Formula; Theory; Remark; Result
amorphous SiO₂ covered by Bi₃Ni; r2SCAN meta-GGA; a learned potential made the glass; "effective work function (EWF) 4.115 eV; metal work function after separation from the dielectric 4.009 eV; unrelaxed W_sep 0.068 J/m²"
amorphous Al₂O₃ covered by crystalline Mo₃TaN₄, with 2 O/nm² at the interface; r2SCAN meta-GGA; "a learned potential made the glass; this method failed its lab check"; effective work function (EWF) 4.177 eV
amorphous ZrO₂ covered by crystalline Re₃Zr; r2SCAN meta-GGA; "a learned potential made the glass; this method failed its lab check"; effective work function (EWF) 3.797 eV
Y3Mo on amorphous SiO2; r2SCAN meta-GGA; a learned potential made the glass; "effective work function (EWF) 3.068 eV; metal work function after separation from the dielectric 2.844 eV"
amorphous Al₂O₃ covered by crystalline NbW, with 4.5 O/nm² at the interface; r2SCAN meta-GGA; "a learned potential made the glass; this method failed its lab check"; effective work function (EWF) 4.251 eV
amorphous ZrO₂ covered by Ir₃Ba; r2SCAN meta-GGA; "a learned potential made the glass; this method failed a lab check: effective work function on HfO₂"; effective work function (EWF) 3.622 eV
amorphous HfO₂ covered by crystalline Mo₃NbC₄, with 2 O/nm² at the interface; r2SCAN meta-GGA; "a learned potential made the glass; this method failed its lab check"; effective work function (EWF) 4.087 eV
crystalline CdTi on amorphous Al2O3; r2SCAN meta-GGA; "a learned potential made the glass; this method failed its lab check"; effective work function (EWF) 3.644 eV
amorphous HfSiO₄ covered by crystalline Ti₃Ir; r2SCAN meta-GGA; "a learned potential made the glass; this method failed its lab check"; effective work function (EWF) 3.830 eV
amorphous ZrO₂ covered by largely disordered CuHf, with 2 O/nm² at the interface; r2SCAN meta-GGA; "a learned potential made the glass; this method failed its lab check"; effective work function (EWF) 3.565 eV
amorphous HfO₂ covered by largely disordered HfRu, with 7 O/nm² at the interface; r2SCAN meta-GGA; "a learned potential made the glass; this method failed its lab check"; effective work function (EWF) 4.047 eV
amorphous HfO₂ covered by Zn₃Hf; r2SCAN meta-GGA; "a learned potential made the glass; this method failed a lab check: effective work function on HfO₂"; effective work function (EWF) 3.692 eV
amorphous HfO₂ covered by crystalline MoScN₂, with 7 O/nm² at the interface; r2SCAN meta-GGA; "a learned potential made the glass; this method failed its lab check"; effective work function (EWF) 4.118 eV
amorphous HfO₂ covered by Nb₃Ru; r2SCAN meta-GGA; "a learned potential made the glass; this method failed a lab check: effective work function on HfO₂"; effective work function (EWF) 3.820 eV
amorphous ZrO₂ covered by largely disordered Ca₃W, with 7 O/nm² at the interface; r2SCAN meta-GGA; "a learned potential made the glass; this method failed its lab check"; effective work function (EWF) 3.311 eV
amorphous ZrO₂ covered by Ba₃Nb; r2SCAN meta-GGA; "a learned potential made the glass; this method failed a lab check: effective work function on HfO₂"; effective work function (EWF) 3.492 eV
amorphous HfO₂ covered by crystalline Zr₃ScC₄; r2SCAN meta-GGA; "a learned potential made the glass; this method failed its lab check"; effective work function (EWF) 3.402 eV
largely disordered Ir3La on amorphous HfO2 with 4.5 O/nm² between them; r2SCAN meta-GGA; "a learned potential made the glass; this method failed its lab check"; effective work function (EWF) 4.378 eV
amorphous SiO₂ covered by W₃Tc; r2SCAN meta-GGA; a learned potential made the glass; "effective work function (EWF) 4.299 eV; metal work function after separation from the dielectric 4.339 eV"
crystalline Sc3Zr on amorphous ZrO2 with 4.5 O/nm² between them; r2SCAN meta-GGA; "a learned potential made the glass; this method failed its lab check"; effective work function (EWF) 3.283 eV
amorphous HfO₂ covered by crystalline Os₃Ta, with 2 O/nm² at the interface; r2SCAN meta-GGA; "a learned potential made the glass; this method failed its lab check"; effective work function (EWF) 4.657 eV
amorphous ZrO₂ covered by largely disordered La₃Mg; r2SCAN meta-GGA; "a learned potential made the glass; this method failed its lab check"; effective work function (EWF) 3.378 eV
amorphous HfO₂ covered by largely disordered Ba, with 4.5 O/nm² at the interface; r2SCAN meta-GGA; "a learned potential made the glass; this method failed its lab check"; effective work function (EWF) 3.278 eV
amorphous ZrO₂ covered by crystalline Hf₃ZrN₄, with 7 O/nm² at the interface; r2SCAN meta-GGA; "a learned potential made the glass; this method failed its lab check"; effective work function (EWF) 4.135 eV
amorphous ZrO₂ covered by crystalline Hf₃WC₄, with 7 O/nm² at the interface; r2SCAN meta-GGA; "a learned potential made the glass; this method failed its lab check"; effective work function (EWF) 3.652 eV
amorphous HfO₂ covered by NbTa; r2SCAN meta-GGA; "a learned potential made the glass; this method failed a lab check: effective work function on HfO₂"; effective work function (EWF) 3.721 eV
amorphous HfSiO₄ covered by crystalline VC, with 7 O/nm² at the interface; r2SCAN meta-GGA; "a learned potential made the glass; this method failed its lab check"; effective work function (EWF) 4.923 eV
largely disordered Al3Ru on amorphous Al2O3 with 7 O/nm² between them; r2SCAN meta-GGA; "a learned potential made the glass; this method failed its lab check"; effective work function (EWF) 3.565 eV
amorphous SiO₂ covered by CuTc; r2SCAN meta-GGA; a learned potential made the glass; "effective work function (EWF) 4.231 eV; metal work function after separation from the dielectric 4.314 eV; unrelaxed W_sep 0.842 J/m²"
amorphous HfO₂ covered by crystalline Pt₃Sc, with 7 O/nm² at the interface; r2SCAN meta-GGA; "a learned potential made the glass; this method failed its lab check"; effective work function (EWF) 5.508 eV
amorphous ZrO₂ covered by crystalline Hf₃Ta, with 4.5 O/nm² at the interface; r2SCAN meta-GGA; "a learned potential made the glass; this method failed its lab check"; effective work function (EWF) 3.528 eV
HfLu on amorphous Al2O3; r2SCAN meta-GGA; "a learned potential made the glass; this method failed a lab check: effective work function on HfO₂"; effective work function (EWF) 3.483 eV